Simulation summary

r2SCAN meta-GGA predicts that Ni2Co3Ru5 [Amm2] (ordered, space group Amm2, 40% unlike pairs) (remark: doubtful: it includes the strain energy of another functional's geometry) has a ΔE relative to the Amm2 ordered structure (60% unlike pairs) of -20.43 meV atom⁻¹.